DFT results

amorphous InGaZnO4 (a-InGaZnO4), In atom (bonded to 6 O; 3.50 Å from the defect) at interstitial H (charge -1; as H on metal; nearest metals Zn at 1.6 Å, Zn at 1.8 Å, Ga at 2.6 Å, Zn at 2.7 Å and In at 3.2 Å) / LAK on r2SCAN geometries (remark: such values missed their lab check, which had only other elements; a learned potential made the glass; usually not the lowest form at this charge) / ¹¹⁵In quadrupolar coupling constant C_Q -117 MHz